Within r2SCAN, Al impurity at the Σ5 (210)[001] symmetric tilt grain boundary in face-centered cubic Rh (substituting for Rh 1.2 Å from the boundary plane, one solute atom per 0.81 nm²) (remark: this method missed its lab check) is found to have an E_seg relative to a substitutional site in bulk Rh (negative if bound) of -0.28 eV.